First-principles data

rev-vdW-DF2 gives the band of the antisymmetric La-O stretch of O bonded to Hf and three La (one mode per cell) at the reacting site after the step O-HfCl3* + H2O → O-HfCl2(OH)* + HCl (earlier: HfCl4 binds at O-H and loses Cl as HCl) on hydroxylated h-La2O3(0001) (10.0 OH nm⁻²) (slab model with a cell area of 1.2 nm²) (remark: not checked against measurements; one of several forms of this termination; the product may have lower forms; less sure, as it couples to atoms that were held) a surface-normal component of the infrared intensity per cell of 0.0 km/mol.

r²SCAN gives O on C's site in C (Fd-3m) (net spin 0 μB at charge +2 and 1 μB at charge +1) (remark: one charge would lose its carrier to a band; such values missed their lab check) a relaxation energy in charge state +2, from the equilibrium geometry of charge state +1 of 0.35 eV, an electron–phonon coupling strength (Huang–Rhys factor) in charge state +2, from the geometry of charge state +1 of 8.9, a ħΩ (charge +2, +2/+1 configuration coordinate) of 39 meV, a relaxation energy in charge state +1, from the equilibrium geometry of charge state +2 of 0.58 eV, an electron–phonon coupling strength (Huang–Rhys factor) in charge state +1, from the geometry of charge state +2 of 7.5 and a ħΩ (charge +1, +2/+1 configuration coordinate) of 76 meV.

G0W0@ωB97X-D3(BJ)//ωB97X-D3(BJ) predicts that gaseous NiI (name: nickel monoiodide) (remark: not checked against measurements) has a vertical ionization energy from occupied level 7 (counted from the HOMO, degenerate levels as one) of 10.9 eV, a vertical ionization energy from occupied level 8 (counted from the HOMO, degenerate levels as one) of 11.0 eV, a vertical ionization energy from occupied level 9 (counted from the HOMO, degenerate levels as one) of 11.1 eV, a vertical ionization energy from occupied level 10 (counted from the HOMO, degenerate levels as one) of 11.5 eV, a vertical ionization energy from occupied level 11 (counted from the HOMO, degenerate levels as one) of 12.4 eV and a vertical ionization energy from occupied level 12 (counted from the HOMO, degenerate levels as one) of 20.0 eV.

r²SCAN gives an interfacial As dangling bond backed by two Ga and one Al, with H added, in Al2O3 on As-terminated GaAs(001) (GaAs side of interface 2 with Al2O3 (lower GaAs(001) face, As-terminated), distance 1.0 Å) (remark: one site in one model; a lower structure may be missing; leaves out a rebonding of the stack that the other functionals include; not checked against measurements) a binding energy relative to an isolated H atom (positive if bound) with the Fermi level at the valence band maximum of GaAs of 1.61 eV, an energy released on binding a free H atom with the Fermi level in the middle of the GaAs band gap of 2.03 eV and a binding energy with respect to free atomic hydrogen for a Fermi level at the GaAs conduction-band edge (positive means favourable) of 2.33 eV.

r2SCAN+rVV10 gives an isolated slab with 6 metal-atom layers built from bulk P42/nmc Hf0.5Zr0.5O2 in the (101) orientation (indexed on the 3.6 × 3.6 × 5.2 Å cell, Hf and Zr in alternate planes, clean, 1 Zn-for-Hf substitution and 1 O vacancy per surface cell of 45 Å², dopants in the middle layers) (remark: not checked against measurements; the doped film is only metastable; includes a rearrangement of a face) a Zn solution energy with wurtzite ZnO as source and monoclinic HfO2 as sink of 1.503 eV per Zn and a magnitude of the change in the vacuum-level step ΔE_vac due to doping of 0.23 eV.

HSE06 on r2SCAN geometries predicts that 4H-SiC (P63mc) with a substitutional O concentration of 1.3×10²¹/cm³ (2.78% of Si lattice sites) (dopants neutral and periodically repeated, site with 4 C nearest neighbours (hexagonal), cell held at the undoped r2SCAN lattice, Wyckoff site symmetry m, SOC off) (remark: not checked against measurements; another form is close in energy, and other methods may prefer it) has a CBM weight on O of 0.7 % and a minority-spin CBM minus majority-spin CBM of 0.026 eV.

HSE predicts that a-HfO2/a-In2O3 interface with a nearby oxygen vacancy (3.7 Å from interface 1 in a-In2O3, coordinated by 3 In) (remark: one site in one model; one charge is only metastable; the glass itself may hold the carrier; a lower structure may be missing; this method missed its lab check) has an E(+2/+1) − E_V, with E_V of amorphous In2O3 of 2.46 eV, an E_CBM(a-In2O3) − ε(+2/+1) of -0.42 eV, an E(+2/+1) − E_V, with E_V of amorphous HfO2 of 2.70 eV, an E_CBM(a-HfO2) − ε(+2/+1) of 2.86 eV, an E(+2/0) − E_V, with E_V of amorphous In2O3 of 2.07 eV and an E_CBM(a-In2O3) − ε(+2/0) of -0.03 eV.

r²SCAN gives an O atom (bonded to 2 In and 2 Zn; 3.84 Å from the defect) at interstitial H (charge -1; as a hydroxyl; nearest metals Zn at 2.3 Å, Zn at 2.5 Å, In at 2.6 Å, In at 2.6 Å and In at 2.8 Å) in amorphous oxide of In and Zn in the atomic ratio 1:2 (remark: not checked against measurements; a learned potential made the glass; it may ionize in a larger cell; metals trap two of the electrons, and in HSE06 such forms are almost never as stable as charge +1; includes a lasting rearrangement of the glass; without the cell's charged background, about 0.2 eV higher per unit of positive charge; with the core hole its sign may differ) an initial-state O 1s core-level binding energy shift relative to the O average in the defect-free film of -0.17 eV and an initial-state O 1s core-level binding energy shift relative to the same atom in the defect-free structure of 0.12 eV.

RPBE predicts that diffusion of the pair of substitutional Cl and a vacancy on Al sites along the Σ5 (310)[001] symmetric tilt grain boundary in L12 Al3Sc (remark: not checked against measurements) has an E_seg relative to the same defect in bulk Al3Sc (negative = bound) of -2.11 eV.

r2SCAN+rVV10 predicts that rock salt-type GaN:Zn,Sn (4.17% Zn, 4.17% Sn, relative to all cations) (zero pressure, one Ga44Zn2Sn2N48 SQS) has a cell volume normalized per cation site of 18.96 Å3.

transition-state theory with Eckart tunneling on ωB97M-V//ωB97X-D3(BJ) gives the vapor-phase protolysis NiCl2 + HN(CH3)2 -> Ni(N(CH3)2)Cl + HCl (remark: this method missed its lab check on rates; the pair may be trapped as a complex) a decadic logarithm of the fraction of reactive collisions in the infinite-pressure limit at 100 °C of -11.5, a decadic logarithm of the fraction of reactive collisions in the infinite-pressure limit at 200 °C of -9.9, a decadic logarithm of the fraction of reactive collisions in the infinite-pressure limit at 300 °C of -8.8 and a decadic logarithm of the fraction of reactive collisions in the infinite-pressure limit at 400 °C of -8.0.

DFT-LDA gives polar orthorhombic (Pca21) HfO2 with Sr on 6.25% of the cation sites and compensating vacancies on 3.12% of the O sites ((111) film at 0% biaxial strain, one quasi-random Hf30Sr2O62 cell, uniform polarization reversal through the tetragonal structure) (remark: not checked against measurements; the tetragonal structure is distorted) an energy barrier for polarization reversal of 67.8 meV per formula unit, a ΔE between final and initial polarization states, E_final − E_initial, with dopants kept on their original sites of 66.5 meV per formula unit and a ½ΔP on switching, c-axis component of 43.8 μC/cm2.